Computed values

- V$_{3}$Mo$_{2}$Cr$_{4}$ intermetallic (space group P-3m1), P = 5 GPa: PBEsol calculated E$_{g}$ 0.0 eV
- La$_{3}$Mg$_{4}$Y intermetallic (space group P4/mmm): HSEsol calculated E$_{g}$ 0.0 eV
- tin telluride SnTe$_{2}$ (space group Pa-3): SG4 volume 34 Å3/atom
- strontium manganese nitride Sr$_{3}$MnN$_{3}$ (space group P6$_{3}$/m): HSE06 net magnetization 0.3 μB/atom